Calculated properties

RuTe2 (space group Pa-3) was studied in r²SCAN, where its fixed-lattice dE_CBM/dT at 300 K equals 0.06 meV/K, its zero-point shift ΔE_CBM excluding lattice expansion equals 3 meV and its fixed-lattice ΔE_CBM(300 K) equals 15 meV.
Within r²SCAN, NaTl3Cu4Te2O12 (space group C2/m) is found to have a Cu a-axis RMS displacement at 298 K of 0.124 Å, a √⟨u_b²⟩ of Cu at 298 K of 0.086 Å, a root-mean-square displacement of copper along the c axis at 298 K of 0.078 Å, a Te a-axis RMS displacement at 298 K of 0.097 Å, a √⟨u_b²⟩ of Te at 298 K of 0.075 Å and a root-mean-square displacement of tellurium along the c axis at 298 K of 0.064 Å.
rhombohedral CaSc2TiO6 (space group R3, #146) was studied in r²SCAN, where its ordinary refractive index equals 2.145 and its refractive index nc (E ∥ c) equals 2.070.
RuAl2 (space group Fddd) was studied in HSE06 + spin-orbit coupling, where its undoped thermopower S at 300 K with relaxation time inversely proportional to the DOS equals 977 μV/K, its undoped thermopower S at 600 K with relaxation time inversely proportional to the DOS equals 492 μV/K and its undoped thermopower S at 900 K with relaxation time inversely proportional to the DOS equals 327 μV/K.
Within r2SCAN + spin-orbit coupling, electrons as charge carriers in tetragonal ordered Sr0.2Ca0.8Te (space group I4/mmm, #139) is found to have a thermopower S with 1e+18 carriers/cm³ at 300 K of -487 μV/K, a thermopower S with 1e+19 carriers/cm³ at 300 K of -292 μV/K, a thermopower S with 1e+20 carriers/cm³ at 300 K of -114 μV/K and a thermopower S with 1e+21 carriers/cm³ at 300 K of -30 μV/K.
Within r²SCAN, YRu3B2 (space group P6/mmm) is found to have an energy below which phonons contribute half of the electrical resistivity at 77 K of 11 meV.
Within r2SCAN + spin-orbit coupling, mobile holes (h⁺) in monoclinic Al2(PO4)(OH)3 (space group C2/m, #12) is found to have a (S²σ/τ)_max at T = 300 K of 11 ×10¹⁰ W/(m K² s), a (S²σ/τ)_max at T = 600 K of 16 ×10¹⁰ W/(m K² s) and a (S²σ/τ)_max at T = 900 K of 19 ×10¹⁰ W/(m K² s).
harmunite (CaFe2O4) (at 300 K) was studied in r2SCAN+U, where its lattice thermal conductivity κL of an individual 100 nm crystallite along the a axis equals 4.1 W/mK, its intragranular κ_lat along the b axis (grain size 100 nm) equals 8.4 W/mK and its lattice thermal conductivity κL of an individual 100 nm crystallite along the c axis equals 4.0 W/mK.
CaLaPS (space group R3m) was studied in r2SCAN+rVV10 and r2SCAN, where its largest longitudinal piezoelectric stress constant equals 0.10 C/m2, its maximum longitudinal piezoelectric coefficient d33* equals 1.0 pC/N, its highest shear-mode piezoelectric charge coefficient equals 2.3 pC/N, its absolute value of the hydrostatic piezoelectric charge coefficient equals 0.7 pC/N, its largest longitudinal piezoelectric voltage constant equals 5.5 mV m/N and its highest electromechanical coupling constant K² (thickness mode) equals 0.0 %.
Mobile holes (h⁺) in orthorhombic MgZrN2 (space group Pnma, #62) was studied in HSE06 + spin-orbit coupling, where its thermopower S with 1e+18 carriers/cm³ at 900 K equals 595 μV/K, its thermopower S with 1e+19 carriers/cm³ at 900 K equals 398 μV/K, its thermopower S with 1e+20 carriers/cm³ at 900 K equals 212 μV/K and its thermopower S with 1e+21 carriers/cm³ at 900 K equals 94 μV/K.
tetragonal RuBi4I2 (space group I4/m, #87) was studied in r²SCAN, where its Fröhlich α for holes equals 3.0 and its electron polaron coupling constant α equals 1.1.
Electrons as charge carriers in hexagonal Ba3Sc2TeO9 (space group P6_3mc, #186) was studied in HSE06 + spin-orbit coupling, where its thermopower S with 1e+18 carriers/cm³ at 900 K equals -613 μV/K, its thermopower S with 1e+19 carriers/cm³ at 900 K equals -416 μV/K, its thermopower S with 1e+20 carriers/cm³ at 900 K equals -223 μV/K and its thermopower S with 1e+21 carriers/cm³ at 900 K equals -64 μV/K.
hexagonal K2ThF6 (space group P-62m, #189) was studied in r²SCAN, where its calculated lowest direct bandgap equals 7.31 eV and its calculated band gap including spin-orbit coupling equals 7.17 eV.
Electrons in antiperovskite Sr3SbN (space group Pm-3m) was studied in HSE06 + spin-orbit coupling, where its thermopower S with 1e+18 carriers/cm³ at 900 K equals -506 μV/K, its thermopower S with 1e+19 carriers/cm³ at 900 K equals -355 μV/K and its thermopower S with 1e+20 carriers/cm³ at 900 K equals -174 μV/K.
Within r²SCAN, monoclinic KYSiS4 (space group P2_1, #4) (at 600 K) is found to have a median speed of heat-carrying phonons along the highest-κ direction of 1.9 km s⁻¹ and a median relaxation time of heat-carrying phonons along the highest-κ direction of 2.3 ps.
Within r²SCAN, monoclinic AgScW2O8 (space group C2/c, #15) (at 600 K) is found to have a median group velocity of heat-carrying phonons along the direction of lowest thermal conductivity of 1.8 km s⁻¹ and a κ-weighted median phonon lifetime for transport along the least conductive direction of 4.4 ps.